compound; space group; theory; result
Pd3AgAu3; P63/m; r2SCAN meta-GGA; "free-carrier plasma frequency 4.66 eV; rms Fermi velocity ⟨v_F²⟩^(1/2) 6.35 ×10⁵ m/s; resistivity–mean free path product (ρλ) 15.1 ×10⁻¹⁶ Ω m²; lowest free-carrier plasma energy 4.55 eV; ωp,max 4.88 eV; ρλ along the most favorable axis 13.9 ×10⁻¹⁶ Ω m²"
La5Te5S; C2/m; r2SCAN+rVV10; formation energy from the elements -1.92 eV/atom